transition-state theory on r²SCAN+rVV10 predicts that MoCl5 adsorbed on a full inhibitor layer of pivalic acid (bound by tBuCOOH + OH* → C5H9O2* + H2O; 2.8 per nm²) on a-SiO₂ (4.1 OH/nm²) (1.45 nm² periodic slab model) (remark: not checked against measurements; one patch of a glass that a learned potential made; the slab has a lower form; with estimated vibrations) has an Arrhenius E_a for molecular desorption at 400 °C of 0.86 eV, a log10(ν_des / s⁻¹) for desorption of the intact molecule at 400 °C of 17.6, a log10 of the molecular desorption rate constant in s⁻¹ at 250 °C of 9.2, a log10 of the molecular desorption rate constant in s⁻¹ at 400 °C of 11.1 and a log10 of the molecular desorption rate constant in s⁻¹ at 550 °C of 12.3.
r²SCAN predicts that a Zn atom (bonded to 4 O; 2.70 Å from the defect) at interstitial H (charge -1; as a hydroxyl; nearest metals Zn at 2.4 Å, Ga at 2.4 Å, Ga at 2.5 Å, In at 2.7 Å and Zn at 2.7 Å) in a-InGaZnO₄ obtained at a quenching rate of 270 K ps⁻¹ (remark: not checked against measurements; a learned potential made the glass; the structure isn't a minimum in HSE06; it may ionize in a larger cell; metals trap two of the electrons, and in HSE06 such forms are almost never as stable as charge +1; without the cell's charged background, about 0.2 eV higher per unit of positive charge; with the core hole its sign may differ) has an initial-state contribution to the Zn 1s binding energy shift from the average over Zn atoms in the defect-free film of 0.46 eV and an initial-state Zn 1s core-level binding energy shift relative to the same atom in the defect-free structure of -0.37 eV.